At the r²SCAN+rVV10 on rescaled rev-vdW-DF2 geometries level, inward diffusion of O at the Rh(111) surface (the most weakly bound atom of an adsorbed layer of 10.6 O atoms/nm² (6 per cell), with the others left on the surface, from its most stable site up to 2.15 Å deep to that 2.15 to 4.3 Å deep) (remark: not checked against measurements; the slab may have a lower magnetic state) shows an overall classical barrier height (ZPE excluded) of 2.11 eV.
According to RPBE//rev-vdW-DF2, the elementary step Al(N(CH3)2)2I* → Al(N(CH3)2)2* + I* on the Al termination of θ-CuAl2(001) (remark: this method puts whole depositions too far uphill) has a reaction energy for separately adsorbed reactants and products of 0.22 eV.
According to transition-state theory on rev-vdW-DF2//r²SCAN+rVV10, WF6 adsorbed on amorphous Si3N4 with 4.3 NH2 and 4.3 NH per nm² (1.16 nm² cell, gas at 10 Pa) (remark: not checked against measurements; one patch of a glass that a learned potential made; the adsorbed molecule has a nearly broken bond; the slab has a lower form) has a log10 of the equilibrium site occupancy (fraction of sites) by the intact molecule at 250 °C, neglecting reactions of -6.0.
According to r²SCAN, an O atom (bonded to 3 Ga at 1.84 to 1.98 Å) (the 3rd highest in coupling of 4 such) in amorphous InGaO_x (In/Ga = 1/5) (defect-free, quenched sample 1) (remark: such values missed their lab check; a learned potential made the glass) has a ¹⁷O NMR quadrupolar coupling parameter C_Q of 5.77 MHz and a η (EFG) of 0.54.
At the PBE0-D3(BJ) level, gaseous [In(nPr)3]2 shows a magnitude of the dipole moment of 0.01 D, an E_HOMO of -6.41 eV, a calculated frontier orbital energy gap of 5.71 eV, a zero-point energy (ZPE) of 1468.0 kJ/mol, a standard molar entropy S°_m(298 K) of 853 J/(mol K) and a harmonic IR peak position of the most intense band of 3116 cm-1.
At the r²SCAN level, a Zn atom (neighbours O at 1.88, 1.96, 2.00 and 2.00 Å; nearest metal In at 3.07 Å; 2.68 Å from the defect) at interstitial H (charge 0; as H on metal; nearest metals Zn at 1.8 Å, Ga at 2.0 Å, Zn at 2.7 Å, In at 3.1 Å and Ga at 3.1 Å) in a-InGaZnO4 model prepared by cooling at 270 K/ps (remark: a learned potential made the glass; the structure isn't a minimum in HSE06; the isotropic part lacks core polarization; this form is never the stable one in HSE06) shows a ⁶⁷Zn Fermi contact coupling constant of -7.5 MHz, a zinc-67 principal hyperfine parameter A of smallest magnitude of -7.3 MHz, a principal value of A(⁶⁷Zn) with the second-largest magnitude of -7.4 MHz and a principal ⁶⁷Zn hyperfine coupling constant of largest magnitude of -7.8 MHz.
According to r²SCAN, interstitial O in amorphous Ga-Zn oxide (Ga:Zn = 1:5) (Fermi level at the conduction band minimum, against ½O2) (remark: a learned potential made the glass; not checked against measurements, and a related check on crystals missed) has a standard deviation of the formation energy over sites, charge state 0 of 0.13 eV and a standard deviation of the formation energy over sites, charge state -2 of 0.19 eV.
According to harmonic transition-state theory on RPBE//rev-vdW-DF2, the reaction MoCp2Cl2* + Al(CH3)3* → MoCp2Cl* + Al(CH3)3Cl* on Mo(110) (remark: a pose with a barely broken bond is lower; the barrier may be far too high, as the path may not begin at the reactant's lowest pose; DFT didn't follow the whole path) has a log10(k_rev/s⁻¹) at 300 °C, per site at unit coverages of -13.1.
According to r²SCAN with semicore states, an O atom (bonded to 2 In and 1 Ga at 1.92 to 2.12 Å) in amorphous mixed oxide of indium, gallium and zinc in the atomic proportions 2:2:1 (defect-free, quenched sample 4) (remark: such values missed their lab check; a learned potential made the glass) has a ¹⁷O NMR quadrupolar coupling parameter C_Q of 3.51 MHz.
At the r²SCAN + T-matrix and Boltzmann transport level, Ge replacing In in indium phosphide (InP) (charge +1, no free-carrier scattering, 1e20 defects/cm³) (remark: this method missed its lab check on dopants that give free carriers) shows a mean rate of pure mass-difference scattering of phonons by defects at 0.5 THz of 0.0069 ns⁻¹, a mean rate of pure mass-difference scattering of phonons by defects at 1 THz of 0.14 ns⁻¹, a mean rate of pure mass-difference scattering of phonons by defects at 1.5 THz of 1.2 ns⁻¹, a mean rate of pure mass-difference scattering of phonons by defects at 2 THz of 8.9 ns⁻¹ and a mean rate of pure mass-difference scattering of phonons by defects at 3 THz of 39 ns⁻¹.
According to binary-encounter-Bethe (BEB) theory on Hartree-Fock orbitals with an ωB97M-V threshold, gaseous InBr2 (name: indium dibromide) (remark: not checked against measurements) has a total electron-impact ionization cross section at the peak of 11.8 Å² and an incident electron energy at maximum ionization cross section of 64 eV.
According to DD-PBE0, interstitial hydrogen in amorphous Ga2O3 (remark: a learned potential made the glass; not checked against measurements; leaves out levels buried in the valence band; some of its traps are shallow in r2SCAN, and may ionise in a larger cell) has a standard deviation over sites of the filled Kohn-Sham defect level (charge -1, as a hydroxyl beside two trapped electrons) of 0.55 eV.
According to transition-state theory on optB88-vdW//r²SCAN+rVV10, the reaction O-H* + Mo(NMe2)4 → O-Mo(NMe2)3* + HNMe2 (Mo(NMe2)4 = tetrakis(dimethylamido)molybdenum) at a full inhibitor layer of acetylacetone (enol) (bound by Hacac + OH* → C5H7O2* + H2O; 3.6 per nm²) on non-crystalline Al2O3 with 7.2 surface OH groups per square nanometer (1.11 nm² cell, gas at 10 Pa) (remark: not checked against measurements; a surface atom is drawn up, over an unknown barrier; an unconfirmed saddle; one patch of a glass that a learned potential made; the slab has a lower form; with estimated vibrations) has an Arrhenius activation energy of the reaction from the adsorbed state at 250 °C of 2.98 eV, a log10 of the rate constant from the adsorbed state in s⁻¹ at 250 °C of -19.2, a log10 of the backward rate constant (s⁻¹) at 250 °C of 4.4 and a lg of the reactive collision probability at the surface at 250 °C of -30.4.
At the ωB97M-V//ωB97X-D3(BJ) level, the gas-phase dissociation AlBr3(py)⁻ → AlBr2(py)⁻ (as loosely held pieces) + Br (py: pyridine) (remark: not checked against measurements; a ground state's spin is unsure) shows a dissociation energy at 0 K of 4.37 eV.
According to LDA, rs-MgO (16-f.u. supercell, 4 Mg replaced with Be) (one quasi-random cell, (111) film clamped to the lattice of VN, space group P1, pseudocubic axes a ≤ b ≤ c, single domain at 0 K and fixed strain) (remark: the same calculation in r2SCAN+rVV10 missed its lab check; for one orientation of the dopants; r2SCAN+rVV10 misses the rise in permittivity seen in real (Be,Mg)O films) has an isotropic average of the static dielectric tensor of 9.84, an out-of-plane static dielectric constant of 10.4, a static relative permittivity along the a axis of 10.0, a static dielectric constant along b of 9.43 and a static k value in the c direction of 10.1.
At the GGA-PBEsol level, a (001) superlattice of anatase TiO2 and ZrO2 (1 and 1 cation planes in turn, stress-free, space group C2, the ideal anatase cell's axes a ≤ b) (remark: the same calculation in PBEsol on the r2SCAN+rVV10 structure missed its lab check) shows an optical dielectric constant ε_opt (E ∥ a) of 5.36, an ion-clamped dielectric constant along b of 5.36 and an ε^∞_cc of 5.03.
According to r²SCAN, an O atom (bonded to 1 Ga and 3 Zn; 3.32 Å from the defect) at an O vacancy (charge 0; the missing O was bonded to 1 Ga and 2 Zn; nearest metals Zn at 1.3 Å, Ga at 1.8 Å, Zn at 2.8 Å, Ga at 3.0 Å and Zn at 3.1 Å) in amorphous Ga-Zn oxide (Ga:Zn = 2:1) (remark: such values missed their lab check; a learned potential made the glass; includes a lasting rearrangement of the glass) has a ¹⁷O NMR quadrupolar coupling parameter C_Q of 1.49 MHz and a η (EFG) of 0.56.
At the ωB97M-V/SMD//B3LYP-D4 with no outer waters level, the aqueous [Co(C3H2O4)(OH)(H2O)3]⁻ ion (octahedral, quartet, ligand bound by 2 carboxyl O; ligand, in any protonation state: malonate) shows a WBI(Co–O_carboxyl) of 0.20, a Wiberg bond order of the Co–hydroxide bond of 0.29, a lowest Wiberg index between cobalt and an aqua ligand of 0.07 and a max Wiberg BO for Co–aqua bonds of 0.14.
At the HSE level, a Si atom (bonded to 2 O at 1.63 to 1.64 Å, 1 N at 1.72 Å and 1 Si at 2.34 Å; 4.4 Å from the defect's centre; 0.9 Å into the amorphous Si4O5N2 from the interface) at interstitial H (charge -1; 1.4 Å into the Si from the interface) in a stack of Si4O5N2 on (001)-oriented Si (remark: one small model of the interface) shows a ground-state Si partial charge from intrinsic atomic orbitals of 1.28 e.
According to r²SCAN+rVV10, N adsorbed on clean Al(110), coverage 13.3 nm⁻² (0.90 nm² cell) (remark: a rebuilt layer, which a real surface needn't reach; from a provisional projection) has a ⟨ICOHP⟩ of intact Al–Al back bonds, before modification, surface Al sites taking up 3 added N of -2.27 eV and a final-state average ICOHP of the unbroken back bonds to Al of surface Al atoms having 3 added N neighbours of -0.75 eV.
At the LDA on rescaled PBEsol geometries level, the open [11-2] step on the (111) surface of iridium (Ir) (Fm-3m, #225) (unreconstructed, one layer high, from the vicinal (243) surface with terraces 8.1 Å wide) (remark: the same calculation in r2SCAN+rVV10 missed its lab check) shows a ledge formation energy per edge repeat unit of 1454 meV and a step line energy of 310.2 meV/Å.
At the r²SCAN level, an O atom (neighbours Ga at 1.95 Å (which has 5 O), In at 2.10 Å (6 O), In at 2.11 Å (6 O); 3.62 Å from the defect) at an O vacancy (charge 0; the missing O was bonded to 2 In and 1 Ga; nearest metals Ga at 1.6 Å, In at 1.9 Å, In at 2.4 Å, Ga at 3.0 Å and Ga at 3.4 Å) in amorphous InGaO_x (In/Ga = 1/2) (remark: not checked against measurements; a learned potential made the glass; with the core hole its sign may differ) shows an initial-state contribution to the O 1s binding energy shift from the average over O atoms in the defect-free film of -0.90 eV and an initial-state O 1s core-level binding energy shift relative to the same atom in the defect-free structure of -0.53 eV.
According to PBEsol on HSE06 geometries, La on Zr's site in monoclinic ZrO2 (P21/c) (charge +1, spin 1, about C1 symmetry, nucleus: Zr with 7 O at 2.05 to 2.21 Å, 2.05 Å from the atom with the most spin) (remark: a lower, rearranged state exists; the isotropic part is numerically unsure by about 3 MHz; the isotropic part lacks core polarization) has an isotropic hyperfine parameter a for zirconium-91 of 5.50 MHz.
At the PBE0-D3(BJ)//ωB97X-D3(BJ) level, the gas-phase dissociative electron attachment e⁻ + CuF(vtms) → Cu(vtms) + F⁻ (vtms: vinyltrimethylsilane) (remark: not checked against measurements) shows a thermochemical threshold at 0 K of 2.38 eV.
At the r²SCAN+rVV10 level, a 3-atom Ir cluster on bare NiSi(010), in the setting Pnma, whose b is the shortest axis (lowest form found, including any reaction with the surface) (remark: this method missed its lab check; may include a change of the surface itself; it reacts with the surface, and a lower structure may well be missing; the thin slab distorts; the surface is metastable, as it has a lower form) shows an energy released per atom when isolated adatoms aggregate into the cluster (positive if exothermic) of -0.06 eV, a formation energy per atom relative to the bulk metal of -0.63 eV and a per-atom atomisation energy of the adsorbed cluster into gas-phase atoms, leaving the clean slab of 8.21 eV.
According to r²SCAN+rVV10, the reaction Ru(tmm)(CO)3 → Ru(tmm)(CO)2* + CO (Ru(tmm)(CO)3 = tricarbonyl(trimethylenemethane)ruthenium) on low-cristobalite SiO2(101) carrying 4.9 Si-H moieties per nm² (1.63 nm² cell) (remark: this method missed its lab check on barriers; a higher saddle may lie on the way) has an E_TS − E_IS, with the adsorbed state as initial state (IS) of 1.89 eV and a transition-state level, with the zero of energy at the separated reactants of 1.47 eV.
According to PBEsol + Boltzmann transport with a constant relaxation time, β-strontium disilicide (r2SCAN structure) (remark: the same calculation in r2SCAN missed its lab check on Hall coefficients for a constant mean free path; a component's sign depends on the scattering that is assumed) has an ordinary low-field Hall coefficient R_H for B ∥ a at 295 K (negative for electrons) of 2.95 ×10⁻¹⁰ m³/C, a 295 K low-field ordinary Hall coefficient (B along c, electrons negative, holes positive) of 0.517 ×10⁻¹⁰ m³/C and an ordinary ⟨R_H⟩ (295 K, B → 0, orientation average) of 2.14 ×10⁻¹⁰ m³/C.
At the r²SCAN level, the fcc Ir(111) / ~10 Å melt-quenched W2N / fcc Ir(111) junction (the lowest in energy of 3 small samples, listed from the bottom up, close-packed rows parallel, the two leads aligned) (remark: a learned potential made the glass) shows an average Bader charge of W atoms in the interlayer of 0.96 e and an average Bader charge of N atoms in the interlayer of -1.51 e.
According to r²SCAN+rVV10, one Cr atom on free-standing monolayer h-BN with a Stone-Wales defect (at the transition state for passing through) (remark: the atom heals the defect; the highest hop lies on one face, not in the crossing) has an out-of-plane position relative to the sheet center plane of 2.42 Å, a Q_B(Cr) of 0.32 e, a μ_Cr (Hirshfeld) of 5.30 μB, a total spin magnetic moment of 6 μB, a shortest Cr–N distance d_min of 2.10 Å and a structural deformation energy of the sheet of 0.62 eV.
According to r²SCAN+rVV10//rev-vdW-DF2, the reaction Mo((CH3)3CN)2* → Mo(CH3C(CH2)(CH3)N)((CH3)3CN)* + H* on Si-terminated hexagonal MoSi2(10-11) (remark: this method puts whole depositions too far uphill) has a reaction energy for separately adsorbed reactants and products of -0.23 eV.
According to HSE06 ΔSCF, a Zr atom (bonded to 8 O at 2.06 to 2.57 Å; 2.3 Å into the amorphous ZrO2 from the interface) in a stack of amorphous ZrO2 film on amorphous Al2O3 (remark: atoms' shifts narrowly missed their lab check; one small model of the interface) has a Zr 3d CLS vs. mean BE inside a-ZrO2 of 0.39 eV.
At the ωB97M-V//ωB97X-D3(BJ) level, gaseous BCl(NMe2) (name: chloro(dimethylamido)boron) (remark: not checked against measurements) shows an ionisation energy (vertical) of 7.73 eV, an IP_ad of 6.27 eV, a VEA of 0.15 eV, an adiabatic EA of 0.65 eV and a first VDE of the corresponding monoanion of 1.22 eV.